Calculated properties

CuAuGa in Ama2 was studied in r2SCAN meta-GGA, where its electric field gradient Vzz at Cu equals -1.23 ×10²¹ V/m², its Cu-site field-gradient asymmetry parameter equals 0.12, its magnitude of the Cu quadrupole coupling constant equals 6.54 MHz, its highest-frequency Cu NQR line equals 3.28 MHz, its electric field gradient Vzz at Ga equals -2.80 ×10²¹ V/m² and its Ga-site field-gradient asymmetry parameter equals 0.28.